Computed values

- TiSi2 (P3212), Ir substituting for Ti, 1 in 9: r²SCAN substitution energy 0.4 eV
- tetragonal TbNi2B2C (I4/mmm, #139): HSE12 electronic DOS in a window of about ±0.2 eV centered on the Fermi energy 0.245 states/eV per atom, spin polarisation of the electronic states near the Fermi level 26.87 %, maximum atom-resolved spin moment 5.993 Bohr magnetons
- trigonal Pd3Au4AgSn8 (P-3m1, #164), Zn-on-Sn substitution (Zn(Sn)) (site 4 of 4), 1 in every 24 substituted: PBEsol electronic DOS in a window of about ±0.4 eV centered on the Fermi energy 0.374 states/eV per atom
- orthorhombic FeNi3B2 (Fmm2, #42): PET-OMat-S (machine-learned potential) formation enthalpy -0.2 eV/atom
- tetragonal SrZnSb2 (P4/nmm, #129), neutral Sb vacancy (V(Sb)) (8-fold site), 32-atom supercell, elemental reference states: r2SCAN+SOC (remark: doubtful: it includes the strain energy of another functional's geometry) formation energy E_f 1.2 eV
- rhombohedral Co2PdNi2 (R-3m, #166), (10-11)-oriented surface, film 4.4 angstroms in thickness: r2SCAN+rVV10 work function Φ 4.6 eV
- tetragonal RhAu8 (I4/mmm, #139), (001)-oriented surface, film 4.1 angstroms in thickness: HSE06 (remark: doubtful) electronic DOS in a window of about ±0.2 eV centered on the Fermi energy 0.404 states/eV per atom
- double perovskite MgLa2GeO6, Al-on-Ge substitution (Al(Ge)), 1 in every 4 substituted: r²SCAN substitution energy -1.3 eV
- orthorhombic WMoCrC3 (Amm2, #38): SevenNet-l3i5 (machine-learned potential) cell volume per atom 10 Å³/atom
- orthorhombic TaVO5 (Pnma, #62): DD-r2SCANH computed largest eigenvalue gap in the neighborhood of the Fermi level 4.396 eV, computed ε(lowest unoccupied) − ε(highest occupied) 4.396 eV
- monoclinic Rh3Pt5 (C2, #5), neutral Rh-on-Pt antisite (Rh(Pt)) (next to 4 Pt and 8 Rh), Pt-rich limit, 32-atom supercell: HSE06 (remark: doubtful: it includes the strain energy of another functional's geometry) formation energy E_f -0.1 eV
- monoclinic In7NP6 (Cm, #8), Sb-on-P substitution (Sb(P)) (site 3 of 3), 1 in every 12 substituted: r²SCAN computed ε(lowest unoccupied) − ε(highest occupied) 0.000 eV
- tetragonal AlP (P4_2/mnm, #136), (001)-oriented surface, film 7.8 angstroms in thickness: rSCAN (remark: doubtful: it includes the strain energy of another functional's geometry) surface formation energy 0.9 J m-2
- Ir2Pd2CoNi3Si4 (Fmm2): r²SCAN shear sound speed (polycrystalline) 2.684 km/s, θD^el 389.1 K
- cubic Ba2SrCa (F-43m, #216), (110)-oriented surface, film 6.6 angstroms in thickness: PBEsol surface formation energy 0.4 J m-2
- tetragonal CaBi2F8 (I4/mmm, #139): SevenNet-0 (machine-learned potential) incompressibility 69 GPa
- orthorhombic YSO (Cmce, #64), (110)-oriented surface, film 7.7 angstroms in thickness: HSE06 surface formation energy 1.1 J m-2
- MgHgCdTe3 (P3m1), Cu substituting for Cd (site 2 of 2), 16.7% Cu: PBEsol (remark: doubtful) total magnetization of the cell 0.236 Bohr magnetons, maximum atom-resolved spin moment 0.042 Bohr magnetons
- monoclinic MgAgF4 (P2_1/c, #14): SevenNet-0 (machine-learned potential) formation enthalpy -2.3 eV/atom
- tetragonal Al3PAs2 (I-4m2, #119), (100)-oriented surface, film 4.0 angstroms in thickness: HSE06 conduction band minimum below the vacuum level 3.5 eV
- NbNi4Al5 (P4/mmm), neutral Nb vacancy, 40-atom cell: r²SCAN electronic DOS in a window of about ±0.4 eV centered on the Fermi energy 0.419 states/eV per atom
- AgCu4Al3 (Pmma), neutral Al-on-Ag antisite, 32-atom cell: r2SCAN+SOC electronic DOS in a window of about ±0.4 eV centered on the Fermi energy 0.201 states/eV per atom
- monoclinic Ge2PtSe2Te2 (C2/m, #12), isolated sheet, 1 layer thick: r2SCAN+D3(BJ) energy of cleavage 0.4 J m-2
- orthorhombic SnS (Cmc2_1, #36), isolated sheet, thickness of 3 layers: HISS conduction band minimum below the vacuum level 3.2 eV; vs observed: SnS (Pnma): electron affinity = 3.65 eV (single crystal, 300 K, XPS and IPES)